Simulation summary

| crystal | symmetry | method | computed band-gap energy [eV] |
|---|---|---|---|
| trigonal In6N5P | P31m, #157 | HSE06 hybrid DFT | 0.59 |
| rhombohedral Cu6TeSe6 | R-3m, #166 | HSE06 hybrid DFT | 0.00 |
| ScCu4Cd | F-43m | MS2 | 0.00 |
| rhombohedral Ga7P6Sb | R3m, #160 | HSE06 hybrid DFT | 0.60 |